MoNbTa in I4mm | DFT-r2SCAN | abs(C_Q) for Nb: 5.76 MHz | highest NQR transition frequency for Nb: 0.960 MHz | V_zz(Mo): 0.32 ×10²¹ V/m² | molybdenum electric field gradient (EFG) asymmetry parameter: 0.00 | abs(C_Q) for Mo: 0.168 MHz | highest NQR transition frequency for Mo: 0.050 MHz
AlMg8Pd2 in C2/m | DFT-r2SCAN | abs(C_Q) for Al: 3.44 MHz | highest NQR transition frequency for Al: 1.03 MHz
Ge4Ti6Zr in R-3m | DFT-r2SCAN | abs(C_Q) for Ti: 19.4 MHz | highest NQR transition frequency for Ti: 4.07 MHz
C15H11NO4S in P-1 | r²SCAN+rVV10 | abs(C_Q) for S: 4.93 MHz | highest NQR transition frequency for S: 2.53 MHz
BrCsI2Sn perovskite in P4/mmm | r²SCAN+rVV10 | abs(C_Q) for Br: 191 MHz | highest NQR transition frequency for Br: 95.5 MHz
YAgZnF6 in P-31c | DFT-r2SCAN | abs(C_Q) for Zn: 4.30 MHz | highest NQR transition frequency for Zn: 1.29 MHz | V_zz(F): 4.51 ×10²¹ V/m² | fluorine electric field gradient (EFG) asymmetry parameter: 0.94
ZrCu2 in I4/mmm | DFT-r2SCAN | abs(C_Q) for Cu: 18.2 MHz | highest NQR transition frequency for Cu: 9.08 MHz
Ba2SrMoO6 in I4/m | DFT-r2SCAN | abs(C_Q) for Sr: 2.70 MHz | highest NQR transition frequency for Sr: 0.450 MHz | V_zz(Mo): 1.07 ×10²¹ V/m² | molybdenum electric field gradient (EFG) asymmetry parameter: 0.00 | abs(C_Q) for Mo: 0.570 MHz | highest NQR transition frequency for Mo: 0.171 MHz